Experimentally, CuInS2 (I-42d) has a thermal conductivity of 0.037 W/(cm K) (chalcopyrite). According to Boltzmann equation in r2SCAN+rVV10, chalcopyrite CuInS2 (temperature: 300) has a direction-averaged lattice thermal conductivity κL at 300 K from dispersion-corrected r2SCAN of 9.92 W m⁻¹ K⁻¹, a κ_lat along the lowest-conductivity axis (T = 300 K, BTE, r²SCAN) of 9.59 W m⁻¹ K⁻¹, a max/min LTC anisotropy at 300 K (DFT-r2SCAN + BTE) of 1.10, a mean relative phonon linewidth at 300 K (BTE, r2SCAN) of 1.72 % and a fractional contribution of intermode tunnelling to κph at T = 300 K from the phonon Boltzmann equation in r2SCAN of 1.61 %. At the Boltzmann equation in r2SCAN+rVV10 level, Ag2HgSnTe4 in No. 82 (temperature: 300) (remark: without scattering by electrons) shows a direction-averaged lattice thermal conductivity κL at 300 K from dispersion-corrected r2SCAN of 0.591 W m⁻¹ K⁻¹, a κ_lat along the lowest-conductivity axis (T = 300 K, BTE, r²SCAN) of 0.54 W m⁻¹ K⁻¹ and a max/min LTC anisotropy at 300 K (DFT-r2SCAN + BTE) of 1.15. Measurements on Cu3AsS4 (phase not stated) find a thermal conductivity of 3.02 W/(m K) (300 K). According to Boltzmann equation in r2SCAN+rVV10, Cu3AsS4 in No. 121 (temperature: 300) (remark: without scattering by electrons) has a direction-averaged lattice thermal conductivity κL at 300 K from dispersion-corrected r2SCAN of 5.65 W m⁻¹ K⁻¹, a κ_lat along the lowest-conductivity axis (T = 300 K, BTE, r²SCAN) of 5.16 W m⁻¹ K⁻¹ and a max/min LTC anisotropy at 300 K (DFT-r2SCAN + BTE) of 1.14. According to Boltzmann equation in r2SCAN+rVV10, ZnInAsTe in No. 31 (temperature: 300) has a direction-averaged lattice thermal conductivity κL at 300 K from dispersion-corrected r2SCAN of 11.53 W m⁻¹ K⁻¹, a κ_lat along the lowest-conductivity axis (T = 300 K, BTE, r²SCAN) of 10.67 W m⁻¹ K⁻¹, a max/min LTC anisotropy at 300 K (DFT-r2SCAN + BTE) of 1.22, a mean relative phonon linewidth at 300 K (BTE, r2SCAN) of 1.31 % and a fractional contribution of intermode tunnelling to κph at T = 300 K from the phonon Boltzmann equation in r2SCAN of 0.70 %.